Computed values

Within rev-vdW-DF2, Ag3Zn3Ga2 in Amm2, orthorhombic (remark: doubtful: it includes the strain energy of another functional's geometry) is found to have a formation energy of 0.0 eV atom⁻¹.